Calculated properties

MgZn₂Te₃ (#144) was studied in r2SCAN+rVV10, where its formation energy from the elements equals -0.68 eV per atom.
Within DFT-r2SCAN, Ni₂Al₂Si (#156) is found to have a formation energy from the elements of -0.60 eV per atom.
FeAlGe₂ (#129) was studied in DFT-r2SCAN, where its formation energy from the elements equals 0.10 eV per atom.
When CuSeO3 (phase not stated) is measured, the formation enthalpy is -386.9 kJ/mol (single crystal, 298.15 K, solution calorimetry). Within r2SCAN+rVV10, CuSeO₃ (#2) is found to have a formation energy from the elements of -0.80 eV per atom.